{"compound": "Cl-doped amorphous In-Ga-O (one Cl_O, In:Ga = 2:1)", "method": "HISS", "remark": "a learned potential made the glass; not checked against measurements; only 4 of 8 sites gave a value; the sites that gave a value needn't be typical", "O vacancy filling energy standard deviation across sites (½Cl2 as the source, initial charge +2, final charge +1, Fermi energy at the CBM) [eV]": 0.63}
{"compound": "N on O's site in amorphous Ga-Zn oxide (Ga:Zn = 1:1)", "method": "HSE06 (relaxed in HSE06)", "remark": "a learned potential made the glass; not checked against measurements, and a related check on crystals missed", "O vacancy filling energy standard deviation across sites (½N2 as the source, initial charge 0, final charge -1, Fermi energy at the CBM) [eV]": 0.58, "O vacancy filling energy standard deviation across sites (½N2 as the source, initial charge +2, final charge -1, Fermi energy at the CBM) [eV]": 0.81}
{"compound": "F on O's site in amorphous In-Ga-Zn oxide (In:Ga:Zn = 10:1:1)", "method": "DD-PBE0", "remark": "a learned potential made the glass; not checked against measurements", "O vacancy filling energy standard deviation across sites (½F2 as the source, initial charge +2, final charge +1, Fermi energy at the CBM) [eV]": 0.30}